compound	case	functional	remark	Bader charge of O (ground state) [e]	Bader charge of O (with the core hole, counting its charge) [e]	adsorbate's gain of Bader electrons with the core hole (which overstates the charge transfer)
hydroxylated m-HfO2(-111) with terminal and bridging OH coverages of 2.3 and 2.3 nm⁻²	O atom (bonded to C) of intact adsorbed Co(CO)3(NO), adsorbed at an areal density of 0.76/nm²	r2SCAN on r2SCAN+rVV10 geometries	a bond of the surface opens	-1.14	-0.67	0.19